Computed values

RbLuIn2I6 (space group R3, No. 146) was studied in HSE06 (remark: without LO-TO splitting), where its maximum zone-center phonon frequency (no LO-TO splitting) equals 122 cm⁻¹. fluorite-type PtSn2 was studied in HSEsol, where its calculated band gap equals 0.0 eV.